DFT results

When SnAg3Mg (space group Cmcm, no. 63) is calculated with DFT (r2SCAN), the electric field gradient Vzz at Mg is 0.08 ×10²¹ V/m², the magnesium electric field gradient (EFG) asymmetry parameter is 0.61, the Mg quadrupolar coupling constant CQ (absolute value) is 0.373 MHz, the maximum magnesium nuclear quadrupole resonance (NQR) frequency is 0.105 MHz, the electric field gradient Vzz at Sn is 7.15 ×10²¹ V/m² and the tin electric field gradient (EFG) asymmetry parameter is 0.04.